DFT results

Task: estimate the HISS result for SrSc2O4 (Ama2) (-0.5% biaxial strain in the (010) plane).
Answer: calculated VBM–CBM gap 5.71 eV

Task: estimate the DFT-LDA result for Na2PdO3 (C2/m, no. 12).
Answer: calculated VBM–CBM gap 1.11 eV